Computed values

DFT-r2SCAN run on MgTiRhIr (F-43m) finished: logarithmic average phonon frequency ω_log in r2SCAN = 17.3 meV, λ⟨ω²⟩ (r2SCAN) = 14 meV²
r²SCAN+rVV10 run on Ra4PtSe3 (Pm-3m) finished: magnetic moment = 0.00 μ_B/atom